PBEsol run on cubic AlAsO₄ [Fd3̄m, No. 227] finished: electron effective mass = 0.34 m_e
vdW-DF-cx run on Th4N4I3Br [I4mm] finished: electron effective mass = 0.71 m_e
PBEsol run on triclinic ordered BaSn₀.₇₅Ge₀.₂₅O₃ [P1, No. 1] finished: electron effective mass = 0.46 m_e
TASK run on orthorhombic Sr₂CdPSb [Cmc2₁, No. 36] finished: electron effective mass = 0.25 m_e
r2SCAN run on Rb2GeCl2Br4 [C2/m] finished: electron effective mass = 0.43 m_e
mTASK run on Mg4CdO5 [I4/m] finished: electron effective mass = 0.37 m_e
r2SCAN run on monoclinic ordered Mg₀.₂₅Cd₀.₅Zn₀.₂₅O [Pm, No. 6] finished: electron effective mass = 0.19 m_e
mBJ run on cubic Sr₂ZnSeO₆ [Fm3̄m, No. 225] finished: electron effective mass = 0.34 m_e
r2SCAN run on monoclinic Mg₂Hg₄SeS₅ [Cm, No. 8] finished: electron effective mass = 0.12 m_e
rVV10 run on rhombohedral Li₂ZrCl₆ [R3̄, No. 148] (remark: doubtful) finished: electron effective mass = 3.29 m_e
WC run on tetragonal ordered Cs₃Au₂Br₀.₅Cl₀.₅ [I4/mmm, No. 139] (remark: doubtful) finished: electron effective mass = 0.33 m_e
r2SCAN run on Ca2AuP [Fm-3m] finished: electron effective mass = 0.17 m_e
GFN1-xTB (tight binding) run on tetragonal ordered Ge₀.₂Si₀.₈C [I4̄, No. 82] (remark: doubtful) finished: electron effective mass = 0.41 m_e
optPBE-vdW run on LiBSnO4 [I-4] finished: electron effective mass = 0.57 m_e
r2SCAN run on monoclinic Ba₃RaPd₂O₆ [C2, No. 5] (remark: doubtful: the gap is so narrow that the bands may be inverted) finished: electron effective mass = 0.46 m_e
LDA run on Ba3SnTe4 [Pm-3m] finished: electron effective mass = 0.14 m_e
PBEsol run on orthorhombic Na₂PbGeTe₂Se₂ [Fmm2, No. 42] finished: electron effective mass = 0.48 m_e
optB88-vdW run on Rb4ClBr3 [Pm-3m] finished: electron effective mass = 0.38 m_e
r2SCAN run on Mg4ZnTe5 [I-4m2] finished: electron effective mass = 0.21 m_e
HSE06 run on trigonal KLiPdF₆ [P312, No. 149] (remark: doubtful) finished: electron effective mass = 8.88 m_e
r2SCAN run on orthorhombic ordered Hg₀.₂₅Zn₀.₇₅Se₀.₂₅Te₀.₇₅ [Pmm2, No. 25] finished: electron effective mass = 0.08 m_e
HLE16 run on tetragonal Cs₂SCl₄Br₂ [I4/mmm, No. 139] finished: electron effective mass = 1.11 m_e
r2SCAN run on tetragonal K₂CdPbO₄ [I4̄2m, No. 121] finished: electron effective mass = 0.40 m_e
r2SCAN+D3(BJ)-ATM run on monoclinic Rb₂PdCd₂Cl₈ [C2/m, No. 12] (remark: doubtful) finished: electron effective mass = 2.99 m_e
MVS run on monoclinic ordered CdS₀.₆Te₀.₄ [C2, No. 5] finished: electron effective mass = 0.17 m_e
TASK run on orthorhombic Cd₂AlPO₂ [Cmc2₁, No. 36] finished: electron effective mass = 0.23 m_e
PBEsol run on hexagonal RbBeSb [P6̄m2, No. 187] finished: electron effective mass = 0.46 m_e
SCAN+rVV10 run on monoclinic TlGaO₂Cl₂ [C2/c, No. 15] finished: electron effective mass = 0.29 m_e
r2SCAN run on orthorhombic PbCd₂Te₃ [Imm2, No. 44] finished: electron effective mass = 0.28 m_e
HISS run on monoclinic Fr₂Na₃I₂Cl₃ [Cm, No. 8] finished: electron effective mass = 0.35 m_e
WC run on TiSi2C3 [P3m1] (remark: doubtful) finished: electron effective mass = 0.98 m_e
PBEsol run on orthorhombic Rb₃Ag₂I₅ [Immm, No. 71] finished: electron effective mass = 0.26 m_e